TiCoSi4 [Amm2], (010) surface, 3.5 Å film; LDA; E<sub>vac</sub> − E<sub>F</sub>: 4.78 eV
TaW2, (10-10) film, about 8 Å thick ({211} on the underlying cubic axes); r²SCAN; E<sub>vac</sub> − E<sub>F</sub>: 4.29 eV
rock-salt scandium phosphide [#225], (001) slab, film thickness 5.3 Å; vdW-DF-cx; E<sub>vac</sub> − E<sub>F</sub>: 3.98 eV
molybdenum diboride (MoB<sub>2</sub>), thin (11-20)-oriented layer, thickness ≈ 11 Å, W substituted for the outermost Mo; rev-vdW-DF2; E<sub>vac</sub> − E<sub>F</sub>: 5.47 eV
ordered Zr<sub>0.5</sub>Ti<sub>0.5</sub>Si [#11], (010) slab, film thickness 7.4 Å; PBE; E<sub>vac</sub> − E<sub>F</sub>: 3.72 eV
WGeSi, (100) film, about 8 Å thick, with Ti for the outermost Ge; PBE; E<sub>vac</sub> − E<sub>F</sub>: 4.16 eV
tellurium (Te) [#152], (0001) slab, film thickness 8.0 Å; LDA (remark: doubtful); E<sub>vac</sub> − E<sub>F</sub>: 5.25 eV; vs experiment: Te (P3121): work function 4.73 eV (thermal work function)
ordered Hf<sub>0.5</sub>Zr<sub>0.5</sub>C [#123], (110) slab, film thickness 9.2 Å; LDA; E<sub>vac</sub> − E<sub>F</sub>: 4.29 eV
YCI [#12], isolated sheet, 1-layer; LDA; E<sub>vac</sub> − E<sub>F</sub>: 4.66 eV
yttrium dodecaboride (YB<sub>12</sub>) [#225], (001) slab, film thickness 3.7 Å; LDA; E<sub>vac</sub> − E<sub>F</sub>: 6.02 eV; vs experiment: YB12 (Fm-3m): work function 4.6 eV
hexagonal tungsten disilicide, (0001) slab, film thickness 11.1 Å; HSE06; E<sub>vac</sub> − E<sub>F</sub>: 4.39 eV; vs experiment: WSi2 (I4/mmm): work function 4.7 eV (300 K)
CdHgPCl [R3m], sheet, 2 layers; r2SCAN+D3(BJ) (remark: doubtful: the k-mesh, or the interpolation on it, may be too coarse); E<sub>vac</sub> − E<sub>F</sub>: 4.06 eV
ordered Ta<sub>0.75</sub>Nb<sub>0.25</sub>S<sub>2</sub>, substitutional Cl on the S site (next to 1 Nb and 2 Ta) in a sheet, substituted fraction x = 1/24; r²SCAN (remark: doubtful); E<sub>vac</sub> − E<sub>F</sub>: 5.96 eV
fcc lithium, (110) slab, film thickness 9.2 Å; LDA; E<sub>vac</sub> − E<sub>F</sub>: 3.18 eV; vs experiment: Li (phase not stated): work function 2.9 eV (relatively uncertain value, field emission)
Ca2N, (11-20) film, about 9 Å thick, with Mg for the outermost Ca; PBEsol; E<sub>vac</sub> − E<sub>F</sub>: 3.27 eV
VMoGe4 [P21/m], (010) surface, 3.4 Å film; r²SCAN; E<sub>vac</sub> − E<sub>F</sub>: 4.56 eV
W2GeSi3 [Amm2], (010) surface, 4.6 Å film; PBEsol; E<sub>vac</sub> − E<sub>F</sub>: 4.67 eV
Ta<sub>2</sub>PdSe<sub>5</sub>, neutral vacant Pd site in a sheet, simulation box of 32 atoms; HSE06 (remark: doubtful: this k-mesh is coarse for a metal); E<sub>vac</sub> − E<sub>F</sub>: 5.31 eV
CaHfIrZn [F-43m], (110) surface, 7.0 Å film; PBEsol; E<sub>vac</sub> − E<sub>F</sub>: 3.63 eV
CsCl-type ZnTi, (110) slab, film thickness 6.6 Å; PBE; E<sub>vac</sub> − E<sub>F</sub>: 3.69 eV
dhcp K [P63/mmc], (10-10) surface, 4.1 Å film; PBEsol; E<sub>vac</sub> − E<sub>F</sub>: 2.36 eV; vs experiment: K (Im-3m): work function 2.25 eV (approximate, photoelectric threshold)
IrCoAl2 [Fm-3m], (110) surface, 4.1 Å film; RPBE; E<sub>vac</sub> − E<sub>F</sub>: 4.70 eV
Ga<sub>2</sub>Ca, thin (10-10)-oriented layer, thickness ≈ 8 Å, Sn substituted for the outermost Ga; PBEsol+D3(BJ); E<sub>vac</sub> − E<sub>F</sub>: 4.58 eV
hcp Zn [P63/mmc], (0001) surface, 12.3 Å film; PBE; E<sub>vac</sub> − E<sub>F</sub>: 3.99 eV; vs experiment: work function 4.26 eV ((0001) face, photoelectric)